{"formula": "HfZrO4", "sg": "P-1", "case": "Au on Zr's site, an ordered alloy, with the pure elements as reservoirs", "xc": "rev-vdW-DF2 with HSE06 band edges", "remark": "not checked against measurements", "ΔHf (EF = E_VBM + Eg/2) [eV]": 11.05, "most stable charge state with the Fermi level at midgap [e]": -1}
{"formula": "zinc-blende GeSi", "sg": "F-43m", "case": "Zn on Ge's site, with the pure elements as reservoirs", "xc": "r2SCAN with HSE06 band edges", "remark": "not checked against measurements", "ΔHf (EF = E_VBM + Eg/2) [eV]": 1.51, "most stable charge state with the Fermi level at midgap [e]": -2}
{"formula": "h-BN", "case": "Mg substitutional on B (Mg_{B}), chemical potentials referenced to the elemental phases", "xc": "HSE06", "remark": "not checked against measurements", "ΔHf (EF = E_VBM + Eg/2) [eV]": 5.33, "most stable charge state with the Fermi level at midgap [e]": -1, "formation energy (charge +1, Fermi level at VBM) [eV]": 5.01, "formation energy (charge 0, Fermi level at VBM) [eV]": 6.09, "formation energy (charge -1, Fermi level at VBM) [eV]": 8.09}